DFT results

the LaNiRuGe2 (1 0 0) surface (space group I-4m2) (6.1 Å slab) was studied in r2SCAN, where its mean distance to the nearest neighbour equals 2.477 Å, its distance between the film's outermost nuclei equals 4.658 Å and its shortest distance between two atoms equals 2.294 Å.
the bcc V (1 1 1) surface (7.7 Å slab) was studied in r2SCAN, where its mean distance to the nearest neighbour equals 2.382 Å, its distance between the film's outermost nuclei equals 6.285 Å and its shortest distance between two atoms equals 2.292 Å.
Within r2SCAN, the La5NiTe2 (0 1 0) surface (space group Pbam) (18.8 Å slab) is found to have a mean distance to the nearest neighbour of 2.972 Å, a distance between the film's outermost nuclei of 17.60 Å and a shortest distance between two atoms of 2.599 Å.
Within r2SCAN, the MgPdAu6 (1 1 0) surface (space group Fmmm) (4.7 Å slab) is found to have a mean distance to the nearest neighbour of 2.810 Å, a distance between the film's outermost nuclei of 2.562 Å and a shortest distance between two atoms of 2.716 Å.
the ordered Hg0.4Zn0.6Se0.8Te0.2 (0 1 0) surface (space group Imm2) (8.4 Å slab) was studied in r2SCAN, where its mean distance to the nearest neighbour equals 2.492 Å, its distance between the film's outermost nuclei equals 7.428 Å and its shortest distance between two atoms equals 2.399 Å.
Within r2SCAN, the Ta5Mo4 (1 0 0) surface (space group I4/mmm) (19.3 Å slab) is found to have a mean distance to the nearest neighbour of 2.718 Å, a distance between the film's outermost nuclei of 17.86 Å and a shortest distance between two atoms of 2.564 Å.
The (100) surface of IrPt (space group P4/nmm) (6.8 Å film) was studied in r2SCAN, where its mean distance to the nearest neighbour equals 2.606 Å, its distance between the film's outermost nuclei equals 5.255 Å and its shortest distance between two atoms equals 2.576 Å.
the beta-UCdO4 (0 1 0) surface (10.6 Å slab) was studied in HSE06, where its mean distance to the nearest neighbour equals 2.067 Å, its distance between the film's outermost nuclei equals 9.545 Å and its shortest distance between two atoms equals 1.906 Å.
the Fe4Pd5 (1 1 0) surface (space group I4/mmm) (11.3 Å slab) was studied in PBEsol, where its mean distance to the nearest neighbour equals 2.581 Å, its distance between the film's outermost nuclei equals 9.614 Å and its shortest distance between two atoms equals 2.514 Å.
Within r2SCAN, the Nb4N5 (1 0 0) surface (space group I4/m) (13.7 Å slab) is found to have a mean distance to the nearest neighbour of 2.059 Å, a distance between the film's outermost nuclei of 13.21 Å and a shortest distance between two atoms of 1.915 Å.
Within HSE06, the CdSbSe2I (1 1 0) surface (space group C2/m) (7.9 Å slab) is found to have a mean distance to the nearest neighbour of 2.640 Å, a distance between the film's outermost nuclei of 7.736 Å and a shortest distance between two atoms of 2.578 Å.
Within r2SCAN, the HfFeIrGa (1 1 0) surface (space group F-43m) (6.5 Å slab) is found to have a mean distance to the nearest neighbour of 2.602 Å, a distance between the film's outermost nuclei of 4.596 Å and a shortest distance between two atoms of 2.578 Å.
the WAs2 (0 1 0) surface (space group Cmc21) (17.6 Å slab) was studied in r2SCAN, where its mean distance to the nearest neighbour equals 2.481 Å, its distance between the film's outermost nuclei equals 16.65 Å and its shortest distance between two atoms equals 2.383 Å.
Within r2SCAN, the FeNi6 (11-20) surface (space group R-3) (9.8 Å slab) is found to have a mean distance to the nearest neighbour of 2.407 Å, a distance between the film's outermost nuclei of 9.092 Å and a shortest distance between two atoms of 2.353 Å.
Within PBEsol, the (100) surface of In2Te (space group C2/m) (12.9 Å film) is found to have a mean distance to the nearest neighbour of 2.988 Å, a distance between the film's outermost nuclei of 11.23 Å and a shortest distance between two atoms of 2.925 Å.
Within r2SCAN, the Mg4IrPdIn2 (11-20) surface (space group P-6m2) (11.5 Å slab) is found to have a mean distance to the nearest neighbour of 2.683 Å, a distance between the film's outermost nuclei of 9.769 Å and a shortest distance between two atoms of 2.577 Å.
Within HSE06, the (010) surface of SrLaCuTe3 (space group P21/m) (6.6 Å film) is found to have a mean distance to the nearest neighbour of 2.847 Å, a distance between the film's outermost nuclei of 5.672 Å and a shortest distance between two atoms of 2.573 Å.
the Co3Ni2 (10-11) surface (space group R-3m) (6.3 Å slab) was studied in PBEsol, where its mean distance to the nearest neighbour equals 2.377 Å, its distance between the film's outermost nuclei equals 5.666 Å and its shortest distance between two atoms equals 2.361 Å.
Within r2SCAN, the CoPt5Ni6 (0 0 1) surface (space group Immm) (5.6 Å slab) is found to have a mean distance to the nearest neighbour of 2.521 Å, a distance between the film's outermost nuclei of 3.762 Å and a shortest distance between two atoms of 2.480 Å.
Within r2SCAN, the CaCuSb (11-20) surface (space group P63/mmc) (4.4 Å slab) is found to have a mean distance to the nearest neighbour of 2.641 Å, a distance between the film's outermost nuclei of 2.519 Å and a shortest distance between two atoms of 2.521 Å.
Within r2SCAN, the ordered Ta2W0.5Mo0.5 (1 1 0) surface (space group P4/mmm) (6.8 Å slab) is found to have a mean distance to the nearest neighbour of 2.725 Å, a distance between the film's outermost nuclei of 4.486 Å and a shortest distance between two atoms of 2.705 Å.
the Ba8La (1 0 0) surface (space group I4/mmm) (6.3 Å slab) was studied in r2SCAN, where its mean distance to the nearest neighbour equals 4.152 Å, its distance between the film's outermost nuclei equals 4.324 Å and its shortest distance between two atoms equals 4.075 Å.
Within r2SCAN, the V4W3Cr (1 1 0) surface (space group P4/mmm) (4.3 Å slab) is found to have a mean distance to the nearest neighbour of 2.429 Å, a distance between the film's outermost nuclei of 2.039 Å and a shortest distance between two atoms of 2.296 Å.
Within r2SCAN, the Co3Al4 (0001) surface (space group R-3m) (19.2 Å slab) is found to have a mean distance to the nearest neighbour of 2.404 Å, a distance between the film's outermost nuclei of 17.55 Å and a shortest distance between two atoms of 2.379 Å.